First-principles data

- FeSb2O4 (space group P42/mbc): HSE06 calculated min. direct gap 1.95 eV, calculated band gap with SOC 1.94 eV
- DyTb2K3O6 (space group #12): HSE06 (remark: 4f levels left out) calculated min. direct gap 5.62 eV
- InFeF6 (space group #148): HSE06 calculated min. direct gap 5.20 eV
- SnICl (space group #62): r2SCAN+rVV10 calculated min. direct gap 2.74 eV, calculated band gap with SOC 2.57 eV
- Eu4OCl6 (space group P63mc): HSE06 calculated min. direct gap 3.30 eV
- Mg3Si6As8 (space group #212): HSE06 calculated min. direct gap 2.36 eV, calculated band gap with SOC 2.31 eV
- C9H10ClCuNO3P (space group #2): r2SCAN+rVV10 calculated min. direct gap 2.48 eV
- AlCs3Ge2O7 (space group #15): HSE06 calculated min. direct gap 5.31 eV, calculated band gap with SOC 5.30 eV
- LaMoP2O8 (space group #164): HSE06 calculated min. direct gap 3.82 eV
- FeVO3 (space group P21/c): HSE06 calculated min. direct gap 2.02 eV
- FeLiSi2O6 pyroxene (space group #15): HSE06 calculated min. direct gap 4.05 eV
- K2Cu2PaS4 (space group C2/m): r2SCAN calculated min. direct gap 0.11 eV, calculated band gap with SOC 0.05 eV
- C8H24FeGe4N2S10 (space group #82): HSE06 calculated min. direct gap 3.12 eV
- As2P (space group #12): HSE06 calculated min. direct gap 1.60 eV, calculated band gap with SOC 1.47 eV
- KMoO2(PO4) (space group Fddd): HSE06 calculated min. direct gap 4.38 eV, calculated band gap with SOC 4.38 eV
- AuNaRb2F6 (space group #87): r2SCAN calculated min. direct gap 1.90 eV, calculated band gap with SOC 1.90 eV
- C6H13HgNO2Se (space group P21): r2SCAN+rVV10 calculated min. direct gap 3.84 eV, calculated band gap with SOC 3.80 eV
- TaAsO4 (space group #2): HSE06 calculated min. direct gap 4.05 eV, calculated band gap with SOC 3.90 eV, calculated Eg^dir (with SOC) 3.99 eV
- CeLi2K2O4 (space group #12): HSE06 calculated min. direct gap 4.34 eV, calculated band gap with SOC 4.22 eV
- Cu2CeCs2Se4 (space group #12): HSE06 calculated min. direct gap 1.37 eV, calculated band gap with SOC 1.01 eV, calculated Eg^dir (with SOC) 1.27 eV
- C19H16BrP (space group #4): HSE06 calculated min. direct gap 3.37 eV, calculated band gap with SOC 3.37 eV
- Pu2CdRb3O9 (space group #8): HSE06 calculated min. direct gap 2.40 eV
- C8H20I4N2Pb (space group #14): HSE06 calculated min. direct gap 2.71 eV, calculated band gap with SOC 1.77 eV, calculated Eg^dir (with SOC) 1.77 eV
- Rb2O2F2 (space group #14): HSE06 calculated min. direct gap 3.61 eV